First-principles data

tetragonal FeAl<sub>5</sub> (#140) by r²SCAN -> density of states within about 0.4 eV of the Fermi level 0.575 states/eV per atom
triclinic Pb<sub>7</sub>S<sub>4</sub>Se<sub>3</sub> (#1), neutral S monovacancy (site 4 of 4), 28-atom cell by PBEsol (remark: doubtful: the cell, or its vacuum, may be too small for this result) -> mean outward shift of the defect site's first shell of neighbours -0.012 Å
tetragonal Lu<sub>2</sub>SbPO<sub>8</sub> (#111) by r2SCAN+rVV10 (remark: doubtful: the cell and its end members may not have kept one structure) -> energy of mixing from LuPO4 and LuSbO4 in the P4/nbm structure 43.68 meV/atom
trigonal SiBiTe<sub>3</sub> (#162) by BEEF-vdW -> elastic constant C44 2.53 GPa, Poisson's ratio (Hill average) 0.248